Simulation summary

r²SCAN+rVV10 gives a single Ru adatom on Cu(100) with Si in a quarter of its top layer (remark: this method missed its lab check on metal adatoms; functionals disagree on its spin; the added element's arrangement is assumed; one such structure, met by chance) an adsorption energy from the free atom, once it has entered or rearranged the surface of -5.421 eV.
r²SCAN+rVV10 predicts that a single N adatom on uncoated GaN(10-10) (remark: not checked against measurements; one such structure, met by chance) has an adsorption energy from the free atom, once it has entered or rearranged the surface of -3.206 eV.
PBEsol predicts that a single Rh adatom at a B step (with a triangular microfacet), with Sn in every second site of its edge, of Rh(111) (remark: the same calculation in r2SCAN+rVV10 missed its lab check on metal adatoms; the added element's arrangement is assumed; one such structure, met by chance) has an adsorption energy from the free atom, once it has entered or rearranged the surface of -6.444 eV.
r²SCAN+rVV10 gives Ir/Ir(111), single adatom at a B-type step with alternating Ir and In edge atoms (remark: this method missed its lab check on metal adatoms; the program warned about an electronic state; the added element's arrangement is assumed; one such structure, met by chance) an adsorption energy from the free atom, once it has entered or rearranged the surface of -7.546 eV.
rev-vdW-DF2 predicts that one Ti atom adsorbed on bare β-Mo₂N-type tetragonal W₂N(001) (remark: the same calculation in r2SCAN+rVV10 missed its lab check on metal adatoms; the surface is metastable, as it has a lower form; one such structure, met by chance) has an adsorption energy from the free atom, once it has entered or rearranged the surface of -6.045 eV.
r²SCAN+rVV10 gives a single iridium adatom on the (111) surface of TiN with a full monolayer of oxygen where the next nitrogen layer would be (remark: this method missed its lab check on metal adatoms; an idealized termination; one such structure, met by chance) an adsorption energy from the free atom, once it has entered or rearranged the surface of -2.928 eV.
r²SCAN+rVV10 gives a single Ir adatom on Ru(0001), with a full layer of H in fcc hollows (remark: this method missed its lab check on metal adatoms; one such structure, met by chance) an adsorption energy from the free atom, once it has entered or rearranged the surface of -5.418 eV.
r²SCAN+rVV10 predicts that a single Mo adatom on bare InP(110) (remark: this method missed its lab check on metal adatoms; functionals disagree on its spin; one such structure, met by chance) has an adsorption energy from the free atom, once it has entered or rearranged the surface of -3.448 eV.